DFT results

Task: estimate the PBEsol result for neutral Si_Pd in tetragonal HfPd2Si2 (I4/mmm, No. 139) (25-atom simulation cell, with respect to the elemental phases).
Answer: energy of formation 1.57 eV

Task: estimate the r2SCAN result for the (100) facet of tetragonal V2PtSi2 (P4/mbm, No. 127) (6.2 Å thick film).
Answer: surface formation energy 2.26 J/m²